{"compound": "4H-SiC (P63mc) with Sb on 2.08% of the C sites (1.0×10²¹ cm⁻³)", "system": "periodic array of neutral dopants, site beside 4 Si (hexagonal), at the undoped r2SCAN lattice, site symmetry 3m, no spin-orbit coupling", "method": "LAK on r²SCAN geometries", "remark": "not checked against measurements; another form is close in energy, and other methods may prefer it", "number of free electrons per dopant atom": 1}
{"compound": "gas-phase dissociative ionization e⁻ + InMe(AsH3) → InMe + AsH3⁺ + 2 e⁻", "method": "ωB97M-V//ωB97X-D3(BJ)", "remark": "not checked against measurements", "0 K thermochemical threshold energy [eV]": 9.82}
{"compound": "tris(N,N'-diisopropylformamidinato)indium adsorbed on bare Cu(111)", "system": "molecularly adsorbed at 0.67 per nm²", "method": "r²SCAN+rVV10", "shortest adsorbate–surface H–Cu distance [Å]": 1.93, "maximum adsorption-induced C–H bond length change [Å]": 0.037, "maximum adsorption-induced In–N bond length change [Å]": 0.031, "largest-magnitude change in C-C bond length on adsorption (signed) [Å]": -0.012}
{"compound": "breakdown of CHCCHCHCHC already adsorbed on rhodium (211) into CHCCH* and CHCHC*", "method": "rev-vdW-DF2", "carbon–carbon distance in the transition structure (bond being broken) [Å]": 1.95, "ν_imag of the transition state (magnitude, slab frozen) [1/cm]": 530, "Bader charge on the adsorbate in the transition state (net) [e]": -0.88, "ΔZPE‡ (forward) [eV]": -0.10}
{"compound": "Re-doped 2H-MoTe2 monolayer (free-standing) with Re replacing Mo and a neighbouring adsorbed H atom", "method": "r²SCAN+rVV10", "remark": "the same atoms are lower as another defect; such values missed their lab check", "trap level E_t − E_v (2+/+) [eV]": -0.04, "trap depth E_c − E_t (2+/+) [eV]": 1.22, "Fermi-level position of the +2/+1 charge-state transition, with the vacuum level as zero [eV]": -5.12, "trap level E_t − E_v (+/0) [eV]": 0.58, "trap depth E_c − E_t (+/0) [eV]": 0.59, "Fermi-level position of the +1/0 charge-state transition, with the vacuum level as zero [eV]": -4.49}
{"compound": "the reaction CH2CH* → CH2C* + H* on Si-terminated ZrSi2(021) (axes c < a < b)", "method": "rev-vdW-DF2", "C-H bond length in the transition state (breaking bond) [Å]": 1.57, "ν_imag of the transition state (magnitude, slab frozen) [1/cm]": 1128, "Bader charge on the adsorbate in the transition state (net) [e]": -1.37, "ΔZPE‡ (forward) [eV]": -0.16}
{"compound": "c-boron nitride", "system": "O substitutional on N complexed with an O substitutional on N, charge 0, atom: O with 3 B at 1.53 to 1.54 Å, part of the defect", "method": "PBEsol ΔSCF on r²SCAN geometries", "remark": "such values missed their lab check", "O 1s binding energy minus that of oxygen substituting for nitrogen in charge state +1 [eV]": -1.66}
{"compound": "exposed (-101) plane of monoclinic Hf0.5Zr0.5O2 (P21/c)", "system": "with water at a chemical potential of -1.5 eV from a free molecule's energy at 0 K, lowest termination found", "method": "r²SCAN+rVV10", "remark": "not checked against measurements", "water coverage [H2O per nm²]": 2.9}
{"compound": "low-cristobalite SiO2(101) carrying 4.9 surface-bound OCH3 species per nm²", "system": "aniline adsorbed, 1.63 nm² surface unit cell", "method": "ωB97M-V//r²SCAN+rVV10", "remark": "not checked against measurements", "molecular E_ads, negative for exothermic adsorption [eV]": -0.65}
{"compound": "Ir(SiH3)(g) dissociating to Ir(g) and SiH3(g)", "method": "CCSD(T)//ωB97X-D3(BJ)", "remark": "not checked against measurements", "bond strength (BDE, 0 K) [eV]": 3.09}
{"compound": "interstitial B at the coincidence interface of Al3Sc(111) with Ti-terminated TiN(111)", "system": "most stable site, one solute atom per 0.87 nm², matched at 1:4 surface cells, rotated by 0°, TiN strained by -3.4% and -3.4%", "method": "DFT-r2SCAN", "remark": "an idealized interface, with no sites tried inside the TiN", "shortest B-Al distance from the solute [Å]": 2.06, "shortest B-Ti distance from the solute [Å]": 2.16, "shortest B-Sc distance from the solute [Å]": 2.17, "shortest B-N distance from the solute [Å]": 2.64, "local magnetic moment of the B solute from Hirshfeld analysis [Bohr magnetons]": 0.00, "Voronoi polyhedral volume of the B solute atom [Å^3]": 9.7}
{"compound": "MoCl4 adsorbed on the Mo/N-terminated (001) surface of β-Mo2N", "method": "optB88-vdW//rev-vdW-DF2", "remark": "the same calculation in rev-vdW-DF2 missed its lab check on binding energies", "harmonic-oscillator adsorption free energy at 10 Pa, 200 °C [eV]": -4.50, "harmonic-oscillator adsorption free energy at 10 Pa, 300 °C [eV]": -4.20, "harmonic-oscillator adsorption free energy at 10 Pa, 400 °C [eV]": -3.90}